Computed values

Calculations on Au3NbS3Se [R3m, no. 160] with DD-PBE0 yield a calculated smallest direct gap of 2.007 eV. Calculations on Se2S [P21] (at 4 GPa) with r2SCAN+D3(BJ) yield a calculated smallest direct gap of 1.452 eV. With EV93, we obtain for Mg2HgZnS4 [R3m, no. 160] (at the lattice parameters of Cd2HgZnS4) a calculated smallest direct gap of 1.501 eV. With HSE06, we obtain for HgIn4P4S [R3m, no. 160] a calculated smallest direct gap of 1.161 eV. With HSE06, we obtain for Os2Al3Ga [C2, no. 5] a calculated smallest direct gap of 1.571 eV. With evGW0@PBEsol, we obtain for BiF3 [Cmcm, no. 63] a calculated smallest direct gap of 7.245 eV and a median energy of the optical transitions of 10.66 eV. Calculations on SO2Cl2 [Fdd2, no. 43] (at 2 GPa) with ωB97X yield a calculated smallest direct gap of 11.19 eV. With GW (G₀W₀@PBE), we obtain for rhombohedral LaOF a calculated smallest direct gap of 6.948 eV. Calculations on Mg4CdS3Se2 [R3m, no. 160] with HSE06 yield a calculated smallest direct gap of 2.914 eV. With r2SCAN, we obtain for Zn4Cd6SeSTe8 [P1, no. 1] (under biaxial strain of -1% in the (001) plane) a calculated smallest direct gap of 1.219 eV. With HSE06, we obtain for C8H4Cr2Te8P2 [Cmce, no. 64] a calculated smallest direct gap of 1.026 eV and a hole mass (harmonic mean over directions) of 1.718 m_e. With M11, we obtain for Mg3BN3 [P4/mmm, no. 123] (under biaxial strain of -0.75% in the (100) plane) a calculated smallest direct gap of 6.362 eV. Calculations on C4H12Cl2PtS2 [P21/c] (at 1.5 GPa) with ωB97X yield a calculated smallest direct gap of 9.296 eV. Experimentally, LaAlO3 (perovskite, R-3c) has a band gap of 5.6 eV. Calculations on cubic LaAlO3 with HSE06@PBE yield a calculated smallest direct gap of 5.338 eV. Calculations on RbCdCl2Br [P4/mmm, no. 123] with PBEsol yield a calculated smallest direct gap of 1.940 eV. With HSE06@PBE, we obtain for Cd4SSe2Te [Pmm2, no. 25] (at 2 GPa) a calculated smallest direct gap of 1.144 eV. Calculations on V2MoO8 [Cmm2, no. 35] with GW (G₀W₀@PBE) yield a calculated smallest direct gap of 2.546 eV and a median energy of the optical transitions of 6.003 eV. Calculations on SrMgYTaO6 [F-43m, no. 216] (at the lattice parameters of BaMgYTaO6) with HSE06 yield a calculated smallest direct gap of 4.605 eV and a hole mass (harmonic mean over directions) of 1.094 m_e. Calculations on YCl3 [P6_3/m, no. 176] with evGW0@r2SCAN yield a calculated smallest direct gap of 6.773 eV. Calculations on CsSiN [P4/nmm, no. 129] with HSE06 yield a calculated smallest direct gap of 3.797 eV. With evGW0@r2SCAN, we obtain for CTe2 [Pbcn, no. 60] (at 1 GPa) a calculated smallest direct gap of 1.609 eV. With LDA, we obtain for SrPbZn2Cl8 [I-4] (on the lattice of SrCaZn2Cl8) a calculated smallest direct gap of 4.097 eV. With DSH, we obtain for HfZr2TiO8 [C222, no. 21] (ε_biax = +3% in the (010) plane, all other strains zero) a calculated smallest direct gap of 5.551 eV. With B3PW91, we obtain for Ni2In-type CaH2 [P6_3/mmc, no. 194] (P63/mmc starting geometry) a calculated smallest direct gap of 3.864 eV and a median energy of the optical transitions of 6.903 eV.